Computed values

Calculations on tetragonal spinel CoMn₂O₄ with r2SCAN+U yield a largest altermagnetic splitting between spin-up and spin-down bands of 0.15 eV, an average AM spin splitting of 0.031 eV and an energy gain of the most stable altermagnetic configuration over the lowest non-altermagnetic one of 0.3 meV per magnetic atom.